crystal, symmetry, case, functional, remark, result, lab value
Pb4SnTe5, "R-3m, no. 166", -1% biaxial strain in the (0001) plane, PBEsol, without LO-TO splitting, highest Γ-point phonon frequency 130 cm-1, -
Y6LuScO2, "Fm-3m, no. 225", -, PBEsol, -, cell volume per atom 22 Å³/atom, -
Al2Te3, I41md, -, r2SCAN, -, mass density 4.038 g/cm³; mean distance to the closest neighbouring atom 2.607 Å; lattice constant a 7.757 Å; lattice parameter c 11.94 Å; mean distance between the aluminum site and the 4 closest atoms 2.645 Å, Al2Te3 (phase not stated): density = 4.54 g/cm³
Pt9Cd2In, P-3m1, -, PBEsol, -, density of states N(E) averaged over approximately E_F ± 0.4 eV 0.807 states/eV per atom; Hill-averaged shear modulus G_H 66.38 GPa; Hill Young's modulus E_H 181.4 GPa; highest phonon frequency at q = 0 for the cell used in the calculation 191.1 cm-1; mixing energy relative to Pt3In and Pt3Cd in the Pm-3m structure 3.181 meV per atom; Poisson's ratio (Voigt–Reuss–Hill average) 0.366, -